Computed values

r2SCAN meta-GGA run on V_N–Cl complex near the pseudomorphic Al0.25Ga0.75N/GaN(0001) interface, 1.6 Å inside GaN from interface 1, Al0.25Ga0.75N/GaN on the (0001) Ga face (remark: one site in one model; shallow levels aren't counted) finished: stable charge across the gap of GaN = 2 e
HSE06 hybrid DFT run on Mg on Ga's site with added H near the interface of Al2O3 on GaN(0001), 0.6 Å inside GaN from interface 1, Al2O3/GaN on the (0001) Ga face (remark: one site in one model; shallow levels aren't counted) finished: stable charge across the gap of GaN = 0.00 e